{"formula": "InGaZnO4 in the amorphous state", "case": "Zn atom (neighbours O at 1.96, 2.01 and 2.10 Å; nearest metal Ga at 2.71 Å; 1.61 Å from the defect) at an O vacancy (charge +1; the missing O was bonded to 1 In, 1 Ga and 2 Zn; nearest metals Zn at 1.6 Å, Ga at 1.9 Å, Zn at 2.3 Å, In at 3.0 Å and Ga at 3.2 Å)", "xc": "HSE06 on r²SCAN geometries", "remark": "not checked against measurements; a learned potential made the glass; the structure isn't a minimum in HSE06; the isotropic part lacks core polarization; this form is never the stable one in HSE06", "Fermi contact term a_iso for ⁶⁷Zn [MHz]": 275, "⁶⁷Zn hyperfine principal value (smallest in magnitude) [MHz]": 265, "intermediate-magnitude ⁶⁷Zn A-tensor principal component [MHz]": 267, "largest-magnitude principal value of the ⁶⁷Zn hyperfine tensor [MHz]": 293}